Computed values

With r2SCAN+U+rVV10, we obtain for the (1 2 1) facet of tetragonal titanium tetrafluoride (TiF4) (I4_1/a, #88) a surface energy per unit area of 0.36 J m⁻².

With r2SCAN, we obtain for the (2 1 1) facet of beta-Mn-type Al2Mo3C a surface energy per unit area of 2.29 J m⁻².

Calculations on the (1 1 2) facet of tetragonal Pt5HfMg (P4/mmm, #123) with r2SCAN yield a surface energy per unit area of 1.60 J m⁻².

With r2SCAN, we obtain for the (0 0 1) facet of triclinic Al23GdGeSi5O48 (P1, #1) a surface energy per unit area of 1.07 J m⁻².

Calculations on the (0001) facet of trigonal Th2CsTe3 (P-3m1, #164) with PBEsol yield a surface energy per unit area of 0.32 J m⁻².

With r2SCAN, we obtain for the (1 1 2) facet of tetragonal Ca5Si3 (I4/mcm, #140) (a different cut) a surface energy per unit area of 0.81 J m⁻².

With r2SCAN, we obtain for the (-2 1 2) facet of triclinic HfIn7Ge7BO28 (P1, #1) a surface energy per unit area of 1.08 J m⁻².

With r2SCAN, we obtain for the (331) surface of Ni8Zn3Si13 (F-43m) (no spin) a surface energy per unit area of 1.52 J m⁻².

With r2SCAN, we obtain for the (110) surface of Ag5BiF8 (I-4m2) a surface energy per unit area of 0.39 J m⁻².

With r2SCAN+rVV10, we obtain for the (1 0 1) facet of monoclinic As2TeSe2 (C2/m, #12) a surface energy per unit area of 0.24 J m⁻².

Calculations on the (0 0 1) facet of tetragonal Mn5GeB2 (I4/mcm, #140) with r2SCAN yield a surface energy per unit area of 1.59 J m⁻².

With r2SCAN, we obtain for the (1 0 0) facet of tetragonal NbCsTeO6 (P4_122, #91) (remark: may be polar) a surface energy per unit area of 1.24 J m⁻².

Calculations on the (1 1 0) facet of cubic Rh2Ce2O7 (Fd-3m, #227) with r2SCAN yield a surface energy per unit area of 1.55 J m⁻².

Calculations on the (1 1 0) facet of monoclinic MoCd8Hg2CuTe8Se4 (Cm, #8) with r2SCAN+rVV10 yield a surface energy per unit area of 0.35 J m⁻².

Calculations on the (11-1) surface of PbY8Ta3O21 (C2) with r2SCAN (remark: may be polar) yield a surface energy per unit area of 1.18 J m⁻².

With r2SCAN+rVV10, we obtain for the (1 0 2) facet of monoclinic CuAcAs2 (P2_1/m, #11) a surface energy per unit area of 0.96 J m⁻².